Simulation summary

r2SCAN meta-GGA predicts that TiTa3 (P4/mmm) has a density of 13.77 g/cm³, a mean distance to the nearest neighbour of 2.850 Å, a lattice constant a of 4.657 Å, a lattice constant c of 3.285 Å and a mean distance from the Ta site to its 8 nearest neighbours of 2.850 Å.
HSE06 hybrid DFT gives ZrPtO4 (I41md) a density of 8.235 g/cm³, a mean distance to the nearest neighbour of 2.000 Å, a lattice constant a of 6.670 Å, a lattice constant c of 6.351 Å and a mean distance from the Zr site to its 6 nearest neighbours of 2.076 Å.
r2SCAN meta-GGA gives PtCaP (I41md, No. 109) a density of 7.544 g/cm³, a mean distance to the nearest neighbour of 2.599 Å, a lattice constant a of 4.066 Å, a lattice constant c of 14.17 Å and a mean distance from the Pt site to its 3 nearest neighbours of 2.355 Å.
r2SCAN meta-GGA predicts that SnAlW3Nb3 (R3, No. 146) has a density of 11.95 g/cm³, a mean distance to the nearest neighbour of 2.608 Å, a lattice constant a of 7.265 Å, a lattice constant c of 8.900 Å and a mean distance from the W site to its first shell of neighbours of 2.524 Å.
HSE06 hybrid DFT gives Mg3NiO4 (Pm-3m) (-1.5% uniaxial strain along [110]) a density of 4.456 g/cm³, a mean distance to the nearest neighbour of 2.082 Å, a shortest distance from Mg to its first shell of neighbours of 2.082 Å, a longest distance from Mg to its first shell of neighbours of 2.103 Å and a mean transverse strain of 0.309 %.
r2SCAN meta-GGA gives SnNi5 (Cmmm, No. 65) a density of 9.651 g/cm³, a mean distance to the nearest neighbour of 2.485 Å, a lattice constant a of 3.670 Å, a lattice constant b of 10.62 Å, a lattice constant c of 3.638 Å and a mean distance from the Sn site to its 12 nearest neighbours of 2.593 Å.
r2SCAN meta-GGA gives TaLaAs (P4/nmm, No. 129) a density of 9.535 g/cm³, a mean distance to the nearest neighbour of 2.854 Å, a lattice constant a of 4.059 Å, a lattice constant c of 8.347 Å and a mean distance from the Ta site to its 8 nearest neighbours of 2.803 Å.
HSE06 hybrid DFT predicts that AuYNa2I5Br (P1, No. 1) has a density of 4.495 g/cm³, a mean distance to the nearest neighbour of 2.815 Å, a lattice constant a of 7.780 Å, a lattice constant b of 7.775 Å, a lattice constant c of 8.530 Å and a mean distance from the Au site to its 3 nearest neighbours of 2.717 Å.
r2SCAN meta-GGA predicts that Al2RhPt (I-4m2, No. 119) has a density of 10.38 g/cm³, a mean distance to the nearest neighbour of 2.562 Å, a lattice constant a of 3.623 Å, a lattice constant c of 8.580 Å and a mean distance from the Rh site to its 12 nearest neighbours of 2.725 Å.
r2SCAN meta-GGA gives SnMgPb2S4 (Pmm2, No. 25) a density of 5.925 g/cm³, a mean distance to the nearest neighbour of 2.784 Å, a lattice constant a of 4.012 Å, a lattice constant b of 5.814 Å, a lattice constant c of 8.238 Å and a mean distance from the Mg site to its 6 nearest neighbours of 2.761 Å.
r2SCAN meta-GGA gives Ni4Ag (Immm) a density of 9.533 g/cm³, a mean distance to the nearest neighbour of 2.436 Å and a mean distance from Ni to its 12 nearest neighbours of 2.549 Å.
DFT (PBEsol) gives Mn2PrGe2 (I4/mmm, No. 139) a density of 7.892 g/cm³ and a mean distance to the nearest neighbour of 2.535 Å.
r2SCAN meta-GGA gives HfSi2C3 (P3m1, No. 156) a density of 6.176 g/cm³, a mean distance to the nearest neighbour of 1.942 Å, a lattice constant a of 3.227 Å, a lattice constant c of 16.14 Å and a mean distance from the Hf site to its 4 nearest neighbours of 2.104 Å.
r2SCAN meta-GGA predicts that HfAgBaNaSe4 (I-4, No. 82) has a density of 5.410 g/cm³, a mean distance to the nearest neighbour of 2.698 Å, a lattice constant a of 7.415 Å, a lattice constant c of 8.515 Å and a mean distance from the Hf site to its 4 nearest neighbours of 2.514 Å.
r2SCAN meta-GGA predicts that Cu2AuPSe4 (I-42m, No. 121) has a density of 6.448 g/cm³, a mean distance to the nearest neighbour of 2.350 Å, a lattice constant a of 5.710 Å, a lattice constant c of 10.60 Å and a mean distance from the Au site to its 4 nearest neighbours of 2.607 Å.
r2SCAN meta-GGA gives MgAgCsTe2 (I-4m2, No. 119) a density of 5.087 g/cm³, a mean distance to the nearest neighbour of 3.088 Å, a lattice constant a of 4.608 Å, a lattice constant c of 16.00 Å and a mean distance from the Mg site to its 8 nearest neighbours of 3.060 Å.